First-principles data

GGA-PBEsol run on RhPtO4 (space group Cmmm, no. 65), neutral rhodium vacancy, supercell size: 24 atoms finished: mean density of states in a window of roughly ±0.4 eV centred on EF = 0.657 states/eV per atom
GGA-PBEsol run on Ti2NP (space group R-3m, no. 166), selenium at the phosphorus position, 25% Se substitution (remark: doubtful: the average over energy may be far from the value at the Fermi level itself, and can even change the other way) finished: mean density of states in a window of roughly ±0.4 eV centred on EF = 0.461 states/eV per atom
LDA run on Ge (space group P6_3/mmc, no. 194), substitutional silver (site 1 of 2), site fraction 1/36 finished: mean density of states in a window of roughly ±0.4 eV centred on EF = 0.455 states/eV per atom
GGA-PBE run on TaNb3As2P2 (space group Cm, no. 8), sulfur at the phosphorus position (next to 6 Nb), 16.7% S substitution finished: mean density of states in a window of roughly ±0.4 eV centred on EF = 0.255 states/eV per atom